HSE06 on r2SCAN geometries run on amorphous indium zinc oxide with an atomic In:Zn ratio of 1:2, Zn atom (bonded to 5 O; 3.90 Å from the defect) at an O vacancy holding one H (charge -1; as H on metal; the missing O was bonded to 4 Zn; nearest metals Zn at 1.7 Å, Zn at 1.7 Å, Zn at 1.9 Å, Zn at 2.3 Å and Zn at 3.2 Å) (remark: such values missed their lab check; a learned potential made the glass; it may ionize in a larger cell; metals trap two of the electrons, and in HSE06 such forms are almost never as stable as charge +1) finished: ⁶⁷Zn quadrupole coupling constant (C_Q) = 13.9 MHz
HSE06 on r2SCAN geometries run on amorphous Ga-Zn oxide (Ga:Zn = 1:5), Zn atom (bonded to 3 O at 1.80 to 2.03 Å), defect-free, quenched sample 3 (remark: such values missed their lab check; a learned potential made the glass; the sign means little, as η is near 1) finished: ⁶⁷Zn quadrupole coupling constant (C_Q) = -50.8 MHz
LAK on r2SCAN geometries run on amorphous In-Ga-Zn-O (In:Ga:Zn = 1:3:6), Zn atom (bonded to 4 O; 3.16 Å from the defect) at an O vacancy holding two H (charge 0; as two H on metals; the missing O was bonded to 4 Zn; nearest metals Zn at 1.8 Å, Zn at 2.1 Å, Zn at 2.4 Å, Zn at 2.8 Å and Ga at 3.4 Å) (remark: such values missed their lab check; a learned potential made the glass) finished: ⁶⁷Zn quadrupole coupling constant (C_Q) = 31.5 MHz
HSE06 on r2SCAN geometries run on amorphous In-Ga-Zn-O (In:Ga:Zn = 4:1:1), Zn atom (bonded to 5 O at 1.97 to 2.27 Å), defect-free quenched configuration #7 (remark: such values missed their lab check; a learned potential made the glass) finished: ⁶⁷Zn quadrupole coupling constant (C_Q) = -16.9 MHz
HSE06 on r2SCAN geometries run on amorphous InGaZnO4, Zn atom (bonded to 3 O and 1 H; to 4 O without the defect; 1.72 Å from the defect) at interstitial H (charge -1; as H on metal; nearest metals Ga at 1.7 Å, Zn at 1.7 Å, Zn at 2.7 Å, Ga at 3.3 Å and Ga at 3.3 Å) (remark: such values missed their lab check; a learned potential made the glass; usually not the lowest form at this charge; includes a lasting rearrangement of the glass; the sign means little, as η is near 1) finished: ⁶⁷Zn quadrupole coupling constant (C_Q) = -17.7 MHz
LAK on r2SCAN geometries run on amorphous indium zinc oxide with an atomic In:Zn ratio of 1:1, Zn atom (bonded to 4 O; 2.94 Å from the defect) at an O vacancy (charge +2; the missing O was bonded to 2 In and 2 Zn; nearest metals Zn at 2.4 Å, In at 2.5 Å, Zn at 2.7 Å, In at 2.8 Å and Zn at 2.9 Å) (remark: such values missed their lab check; a learned potential made the glass; the sign means little, as η is near 1) finished: ⁶⁷Zn quadrupole coupling constant (C_Q) = -22.4 MHz
HSE06 on r2SCAN geometries run on amorphous indium zinc oxide with an atomic In:Zn ratio of 1:5, Zn atom (bonded to 4 O at 1.96 to 2.20 Å), defect-free quenched configuration #3 (remark: such values missed their lab check; a learned potential made the glass) finished: ⁶⁷Zn quadrupole coupling constant (C_Q) = 30.7 MHz
HSE06 on r2SCAN geometries run on amorphous Ga-Zn oxide (Ga:Zn = 1:2), Zn atom (bonded to 4 O at 1.92 to 2.11 Å), defect-free, quenched sample 6 (remark: such values missed their lab check; a learned potential made the glass) finished: ⁶⁷Zn quadrupole coupling constant (C_Q) = -20.3 MHz
HSE06 on r2SCAN geometries run on amorphous gallium zinc oxide with an atomic Ga:Zn ratio of 2:1, Zn atom (bonded to 4 O; 3.81 Å from the defect) at an O vacancy (charge 0; the missing O was bonded to 3 Ga; nearest metals Ga at 1.3 Å, Ga at 1.8 Å, Ga at 2.9 Å, Zn at 3.4 Å and Ga at 3.5 Å) (remark: such values missed their lab check; a learned potential made the glass; includes a lasting rearrangement of the glass) finished: ⁶⁷Zn quadrupole coupling constant (C_Q) = -17.2 MHz
r2SCAN meta-GGA run on amorphous indium zinc oxide with an atomic In:Zn ratio of 1:3, Zn atom (bonded to 4 O at 1.93 to 2.00 Å), defect-free quenched configuration #7 (remark: such values missed their lab check; a learned potential made the glass) finished: ⁶⁷Zn quadrupole coupling constant (C_Q) = 17.3 MHz, ηQ = 0.13
HSE06 on r2SCAN geometries run on amorphous In-Zn oxide (In:Zn = 2:1), Zn atom (bonded to 4 O; 2.47 Å from the defect) (the higher in coupling of 2 such) at interstitial H (charge -1; as a hydroxyl; nearest metals Zn at 2.4 Å, Zn at 2.5 Å, Zn at 2.5 Å, Zn at 2.6 Å and In at 3.0 Å) (remark: such values missed their lab check; a learned potential made the glass; it may ionize in a larger cell; metals trap two of the electrons, and in HSE06 such forms are almost never as stable as charge +1) finished: ⁶⁷Zn quadrupole coupling constant (C_Q) = 15.0 MHz
HSE06 on r2SCAN geometries run on amorphous In-Ga-Zn-O (In:Ga:Zn = 5:1:6), Zn atom (neighbours O at 1.88, 1.90 and 2.13 Å; H at 1.63 Å; nearest metal Zn at 2.78 Å; 1.63 Å from the defect) at an O vacancy holding one H (charge -1; as H on metal; the missing O was bonded to 1 In and 2 Zn; nearest metals Zn at 1.9 Å, Zn at 2.0 Å, In at 2.4 Å, In at 2.7 Å and Zn at 2.8 Å) (remark: such values missed their lab check; a learned potential made the glass; metals trap two of the electrons, and in HSE06 such forms are almost never as stable as charge +1) finished: ⁶⁷Zn quadrupole coupling constant (C_Q) = 29.5 MHz, ηQ = 0.71
r2SCAN meta-GGA run on amorphous In-Ga-Zn-O (In:Ga:Zn = 1:1:4), Zn atom (bonded to 4 O; 2.75 Å from the defect) at interstitial H (charge -1; as a hydroxyl; nearest metals Zn at 2.5 Å, Zn at 2.5 Å, Zn at 2.5 Å, Zn at 2.8 Å and Ga at 3.2 Å) (remark: such values missed their lab check; a learned potential made the glass; it may ionize in a larger cell; metals trap two of the electrons, and in HSE06 such forms are almost never as stable as charge +1) finished: ⁶⁷Zn quadrupole coupling constant (C_Q) = -18.1 MHz, ηQ = 0.64
r2SCAN meta-GGA run on amorphous gallium zinc oxide with an atomic Ga:Zn ratio of 1:1, Zn atom (bonded to 4 O at 1.87 to 1.98 Å), defect-free quenched configuration #5 (remark: such values missed their lab check; a learned potential made the glass) finished: ⁶⁷Zn quadrupole coupling constant (C_Q) = 26.8 MHz, ηQ = 0.69
LAK on r2SCAN geometries run on amorphous In-Ga-Zn-O (In:Ga:Zn = 2:3:1), Zn atom (bonded to 5 O; to 4 O without the defect; 2.58 Å from the defect) at an O vacancy (charge +2; the missing O was bonded to 2 In, 1 Ga and 1 Zn; nearest metals In at 2.1 Å, Ga at 2.2 Å, In at 2.3 Å, Zn at 2.6 Å and In at 3.2 Å) (remark: such values missed their lab check; a learned potential made the glass) finished: ⁶⁷Zn quadrupole coupling constant (C_Q) = 14.4 MHz
r2SCAN meta-GGA run on amorphous In-Ga-Zn-O (In:Ga:Zn = 3:2:1), Zn atom (with a share of the trapped electrons; neighbours O at 1.91, 2.01 and 2.17 Å; nearest metal Ga at 2.39 Å; 1.48 Å from the defect) at an O vacancy with one H 3.5 Å away (charge -1; as H on metal; the missing O was bonded to 1 Ga and 3 Zn; the metals nearest to the vacant site are Zn at 1.5 Å, Ga at 1.7 Å, Zn at 2.0 Å, In at 3.3 Å and Ga at 3.5 Å) (remark: such values missed their lab check; a learned potential made the glass; metals trap two of the electrons, and in HSE06 such forms are almost never as stable as charge +1; the sign means little, as η is near 1) finished: ⁶⁷Zn quadrupole coupling constant (C_Q) = 27.4 MHz, ηQ = 0.91